Simulation summary

With rev-vdW-DF2, we obtain for the surface reaction C₂H₅_ads → CH₃_ads + CH₂_ads on NiAl(100), Al termination a stretched C–C distance of the dissociating bond in the transition state of 2.16 Å, a rigid-slab imaginary frequency at the first-order saddle point, given as a positive number of 519 cm^-1, a net QTAIM charge on the adsorbate in the transition state of -1.25 e and a ΔE_ZPE‡ for the forward reaction of -0.12 eV.